According to HSE06@PBE, a two-dimensional crystal of Bi2GeTe4 (untwisted bilayer, Te over a subsurface Te site of the other layer) has an E_vac − E_VBM of 5.01 eV.
According to DFT-LDA, a two-dimensional crystal of molybdenum ditelluride (bilayer, parallel stacking, Te over Te) has an E_vac − E_VBM of 5.13 eV.
According to r²SCAN+D3(BJ), a two-dimensional crystal of tin(IV) sulfide (two monolayers in the same orientation, sulfur above tin) has an E_vac − E_VBM of 7.07 eV.
According to r²SCAN+D3(BJ), a two-dimensional crystal of lead diiodide (two monolayers stacked with a 180° twist, iodine above deeper-lying iodine) has an E_vac − E_VBM of 6.59 eV.
According to PBE+D3(BJ), a two-dimensional crystal of Ga2SSe (bilayer, one layer rotated by 180°, S at the hollow site) (remark: doubtful) has an E_vac − E_VBM of 5.43 eV.
According to revPBE+D3(BJ), a two-dimensional crystal of gallium(II) selenide (2L, θ = 0°, Se-over-hollow registry) has an E_vac − E_VBM of 5.31 eV.
At the DFT-LDA level, a two-dimensional crystal of CSSiSn (remark: doubtful) shows an E_vac − E_VBM of 4.36 eV.
At the HSE06@PBE level, a two-dimensional crystal of Bi2SeTe2 (bilayer, parallel stacking, Te over Te) (remark: doubtful) shows an E_vac − E_VBM of 5.94 eV.